{"compound": "K2PbCl4", "space_group": "C2/m", "method": "r2SCAN meta-GGA", "mean atomic volume [A^3/atom]": 31.3}